The (100) surface of HfNiAl (Imma) (no spin) was studied in DFT-r2SCAN, where its surface energy equals 2.16 J/m².
Within HSEsol, orthorhombic AlZn₂CsTe₄ (Ima2) is found to have a formation energy of -0.73 eV per atom.
Within DFT-r2SCAN, the (112̄0) face of rhombohedral Be₆BN₄ (R3m) is found to have a surface energy of 1.78 J/m².
Within DFT-r2SCAN, MnTi2O6 (Pnnm) is found to have a density of 4.54 g/cm³, an energy above competing phases of 17 meV/atom and a cohesive energy of 6.16 eV/atom.
Within DFT-r2SCAN, orthorhombic Cu₂OCl₂ (Fddd) is found to have a bulk modulus of 41 GPa.
orthorhombic Ba₃NaSiS₃ (Pban) was studied in DFT-r2SCAN, where its formation energy equals -1.81 eV per atom.
Within DFT-r2SCAN, orthorhombic BeSi₄O₉ (Aem2) is found to have a formation energy of -2.98 eV per atom.
Within DFT-r2SCAN, monoclinic Ni₁₅ScLa₄₇N (Cm) is found to have a density of 6.41 g/cm³, an energy above competing phases of 35 meV/atom, a cohesive energy of 4.30 eV/atom and a states at Fermi level of 1.00 per eV per atom.
tetragonal CaSi₂S₅ (I4̄2d) was studied in DFT-r2SCAN, where its volume equals 22.8 Å³ per atom.
Within DFT-HSE06, hexagonal LaTlO₃ (P6₃cm) is found to have a theoretical band gap of 2.42 eV.
orthorhombic In₅Rh₆Ta (Cmmm) was studied in DFT-PBEsol, where its shear modulus equals 68 GPa and its Young's modulus equals 181 GPa.
Within DFT-r2SCAN, tetragonal BiSnW₁₂Ta₉ (P4mm) is found to have a volume of 17.7 Å³ per atom.